The reaction O-H* + Hf(NEtMe)4 → O-Hf(NEtMe)3* + HNEtMe (first ligand exchange) on hydroxylated monoclinic HfO2 (-111) with terminal OH, bridging OH and H2O densities of 2.3, 2.3 and 2.3 nm⁻² respectively (1.31 nm² cell) was studied in r2SCAN+rVV10, where its zero-point energy of the transition state relative to that of the isolated reactants equals -0.05 eV.
Within r2SCAN+rVV10, the reaction Si-O + H2 → Si-H + H-O of one molecule with one Si-O bond in amorphous Zn2SiO4 network (at one 1.6 Å bond picked as typical, with the attacked Si bonded to 4 O, and the leaving O to 1 Si and 2 Zn at angles of 96° and 149° to the bond) (remark: a learned potential made the glass; other bonds change too; reducing the cations instead may be far more favourable; the attacked bond doesn't fully break) is found to have a ZPE correction to the TS energy (relative to the gas-phase molecule and the empty glass) of 0.10 eV and a ΔE_ZPE for the reaction (starting from the free gas and the empty glass) of 0.25 eV.
The reaction Si-O + H2 → Si-H + H-O of one molecule with one Si-O bond in amorphous Hf2Si2O5N2 network (at one 1.63 Å bond picked for a low product, with the attacked Si bonded to 1 O and 3 N, and the leaving O to 1 Si and 2 Hf at angles of 123° and 126° to the bond) was studied in r2SCAN+rVV10 (remark: a learned potential made the glass; the highest of 2 saddles; a higher saddle may lie on the way), where its ZPE correction to the TS energy (relative to the gas-phase molecule and the empty glass) equals 0.28 eV.
Within r2SCAN+rVV10, the reaction Al-O + H2 → Al-H + H-O of one molecule with one Al-O bond in amorphous HfAl2O5 network (at one 1.79 Å bond picked as typical, with the attacked Al bonded to 4 O, and the leaving O to 1 Al and 2 Hf at angles of 120° and 128° to the bond) (remark: a learned potential made the glass; other bonds change too; the attacked bond doesn't fully break) is found to have a ZPE correction to the TS energy (relative to the gas-phase molecule and the empty glass) of 0.13 eV and a ΔE_ZPE for the reaction (starting from the free gas and the empty glass) of 0.25 eV.
Within r2SCAN+rVV10, the reaction Si-Si + H2S → Si-SH + H-Si of one molecule with one Si-Si bond in hydrogenated amorphous silicon carbide (SiC:H) with 42% H (modelled as Si40C44H60) (at one 2.4 Å bond picked for a low transition state, with the attacked Si bonded to 3 C and 1 Si, and the leaving Si to 3 C and 1 Si at angles of 96°, 101° and 118° to the bond) (remark: the glass is a bond-switching model; other bonds change too) is found to have a ZPE correction to the TS energy (relative to the gas-phase molecule and the empty glass) of -0.01 eV and a ΔE_ZPE for the reaction (starting from the free gas and the empty glass) of 0.09 eV.
The reaction O-H* + ZnEt2 → O-ZnEt* + C2H6 (first ligand exchange) on hydroxylated rutile SnO2(110) (4.7 terminal OH nm⁻², 4.7 bridging OH nm⁻²) (1.29 nm² cell) was studied in r2SCAN+rVV10 (remark: sensitive to the slab's thickness), where its ΔZPE of the transition state relative to the separated reactants equals -0.13 eV and its difference in zero-point energy between the separated products and the separated reactants (products minus reactants) equals -0.01 eV.